Calculated properties

We ran HSE06@PBE on GeSi2O6 in C222 (-1% biaxial strain in the (001) plane) and found that its computed smallest valence-to-conduction band gap at the same k-point is 6.447 eV.

When NbTaAl6 in P4/mmm (at 16 GPa) is calculated with r2SCAN meta-GGA, the DOS near EF (about ±0.2 eV) is 0.121 states/eV per atom.

We ran GGA-PBE on Ag3NbSe4 in P-43m and found that its C44 is 7.65 GPa.

When Pb2NiMoO6 in Fm-3m is calculated with PET-OMat-S (machine-learned potential), the volume is 13 Å3/atom.

We ran PET-MAD-S 1.6 (machine-learned potential) on Al3NPAs in P3m1 and found that its lowest optical phonon frequency at Γ (imaginary shown as negative) is 85.36 1/cm.

When cubic Laves phase LaAl2 is calculated with r2SCAN meta-GGA, the volume is 22 Å3/atom.

When Sn5MgO6 in P4mm (+1.6% biaxial strain in the (001) plane) is calculated with LAK, the computed smallest valence-to-conduction band gap at the same k-point is 1.792 eV.

We ran PET-OMat-S (machine-learned potential) on HfNb4C2N3 in R3m and found that its Voigt–Reuss–Hill shear modulus is 128.8 GPa, its modulus of elasticity (Hill average) is 333.2 GPa, its C11 is 431.0 GPa, its C12 is 159.6 GPa, its C13 is 212.6 GPa and its C33 is 387.4 GPa.

When Gd2Ru3Tl9 in Cmcm is calculated with PBE+U, the magnetic moment per atom is 0.0 Bohr magnetons per atom.

We ran GGA-PBEsol on stannite Cu2ZnGeS4 in I-42m and found that its a is 5.257 Å, its lattice parameter c is 10.54 Å, its crystal density is 4.486 g/cm3 and its average nearest-neighbor distance is 2.268 Å. In experiments on it, a = 5.342, c = 10.513 Å (stannite, 300 K) and the density is 4.354 g/cm³ (stannite, 300 K, X-ray).

We ran GGA-PBEsol on rock-salt SrSe in Fm-3m (+2% biaxial strain in the (001) plane) (remark: without LO-TO splitting) and found that its highest optical phonon frequency at Γ is 146 1/cm. In experiments on unstrained SrSe (Fm-3m), the zone-centre TO phonon is 141 cm⁻¹.

When rock-salt NbC in Fm-3m is calculated with DFT-LDA, the DOS near EF (about ±0.2 eV) is 0.354 states/eV per atom, the average electron speed at the Fermi level is 8.301 10⁵ m/s, the Voigt–Reuss–Hill shear modulus is 223.9 GPa, the modulus of elasticity (Hill average) is 549.5 GPa, the C11 is 753.4 GPa and the C12 is 126.9 GPa. In the lab, it shows a shear modulus of 188 GPa (B1, 300 K), a Young's modulus of 580 GPa, a C11 of 620 GPa (rock salt, single crystal) and a C12 of 200 GPa (rock salt, single crystal).

When SrPSe3 in P21/c (+1.5% biaxial strain in the (001) plane) is calculated with HSE06@PBE, the computed smallest valence-to-conduction band gap at the same k-point is 3.014 eV.

We ran SCAN on Ba2RuNbO6 in Fm-3m (remark: doubtful: it includes the strain energy of another functional's geometry) and found that its ΔHf is -2.8 eV atom⁻¹.

When BiGa3N4 in Pm is calculated with PET-MAD-S 1.6 (machine-learned potential), the ΔHf is -0.1 eV atom⁻¹.

We ran GGA-PBEsol on HfNbCN in P-6m2 and found that its ΔHf is -1.0 eV atom⁻¹.